Calculated properties

According to PBE+D3(BJ), neutral antisite indium on the gallium sublattice (site 1 of 3) in triclinic ordered In0.5Ga0.5As [P1] (24-site supercell, all Δμ = 0 relative to the elemental phases) (remark: doubtful: it includes the strain energy of another functional's geometry) has a formation energy E_f of 0.26 eV.